1. the gas-phase dissociative electron attachment e⁻ + VI3 → VI2 + I⁻: B2GP-PLYP-D3(BJ)//ωB97X-D3(BJ) (remark: not checked against measurements; an electronic state is unsure) thermochemical threshold energy at 0 K -0.79 eV
2. reaction Ru(CO)4* → Ru(CO)3* + CO* on Al-terminated RuAl(100) precovered with 3.7 C2H5 per nm², supercell area of 1.07 nm²: harmonic transition-state theory on RPBE//rev-vdW-DF2 (remark: it may split as it lands; the layer rearranges into a higher form than its reference, and a lower one may exist; may be too fast, as any rise to the separated fragments isn't counted) log10 of the forward rate constant in s⁻¹ (200 °C) 11.4, log10 of the forward rate constant in s⁻¹ (300 °C) 11.6, log10 of the forward rate constant in s⁻¹ (400 °C) 11.7